N$_2$ as a molecular interstitial in an amorphous oxide with cation composition Ga:Zn = 1:1, at a site next to a void, relaxing in charge state 0 to molecular N$_2$ with one N not bonded to any metal and the other bonded to Zn at 2.21 Å, Fermi level at the CBM, relative to N$_2$ gas by HSE06 (relaxed in HSE06) (remark: a learned potential made the glass; not checked against measurements; without dispersion; one site in one model) → formation energy of the defect in the 0 charge state 0.95 eV
CH$_4$ on an initially clean (110) surface of InP, molecularly adsorbed at 0.68 per nm² by rev-vdW-DF2//r²SCAN+rVV10 (remark: the same calculation in r2SCAN+rVV10 missed its lab check) → E$_{ads}$ (negative for stable adsorption) -0.16 eV
substitutional Re on the Mo site with an adjacent H adatom in freestanding single-layer 2H-MoTe$_2$ by HSE06 (remark: the same atoms are lower as another defect; such sites, shapes and spins missed their lab check) → nearest-neighbor distance of the Re atom (to Te) in the -1 charge state 2.61 Å, Bader (QTAIM) charge of the Re atom, q = -1 0.13 e, nearest-neighbor distance of the H atom (to Mo) in the -1 charge state 1.69 Å, vertical height of H above the outermost atomic layer of the monolayer, charge state -1 0.06 Å, Bader (QTAIM) charge of the H atom, q = -1 -0.23 e
vapor-phase SnCl$_4$(NH$_3$) splitting into neutral SnCl$_4$ and NH$_3$ fragments by B2GP-PLYP-D3(BJ)//ωB97X-D3(BJ) (remark: not checked against measurements) → bond cleavage energy at 0 K 0.61 eV
pristine MgO (100) facet, surface O atom (bonded to 4 Mg, and to Al of the adsorbate; 0.4 Å above the adsorbate-free surface's top heavy atom) beside intact adsorbed AlCl3, 0.71 nm⁻² coverage by r²SCAN on r²SCAN+rVV10 geometries → O Bader charge (ground state) -1.70 e, QTAIM charge of O in the presence of the core hole, including the hole's charge -0.98 e
slab model of the orthorhombic Pca21 ZrO$_2$ (011) surface (free-standing, 8 cation layers), polar c axis, +3% in-plane biaxial strain, 1 OH⁻ on the P+ face and 1 H⁺ on the P− face per 40 Å² by LDA on r²SCAN+rVV10 geometries (remark: not checked against measurements; includes the effect of the field from its faces' net charge) → excess energy per surface area (mean of both faces, relative to the equally strained crystal and free H2O at 0 K) 1.225 J/m², energy relative to the bulk monoclinic (P21/c) phase without strain and free H2O at 0 K 528.9 meV per cation
a Ti vacancy in a stack of monoclinic HfO2(010) between TiN(001) electrodes with 3.7 more O per nm², 4.2 Å inside the electrode from interface 1, at a site bonded to 6 N, 9.4×10¹³ per cm² by r²SCAN (remark: one site in one model; only its sign was checked against measurements) → change in n-type Schottky barrier height, ΔSBH_n (positive with rising EWF) 0.00 eV
Cl solute atom at the [001] symmetric tilt Σ5 (210) grain boundary in face-centred cubic Rh, segregation site: most compressed Rh, boundary area per solute atom = 0.81 nm² by r²SCAN (remark: this method missed its lab check) → solute binding energy relative to a substitutional site in bulk Rh, negative if bound -0.53 eV